| compound | symmetry | theory | K0 [GPa] |
|---|---|---|---|
| HfZr4Zn5 intermetallic | No. 123 | MACE-MPA-0 (machine-learned potential) | 106 |
| PtPd2Al | I4/mcm | PET-OMAD-S (machine-learned potential) | 191 |
| Sn4S7O | No. 160 | r²SCAN | 51 |
| CaPdAgSi2 (calcium palladium silver silicide) | No. 119 | PET-OMAD-S (machine-learned potential) | 99 |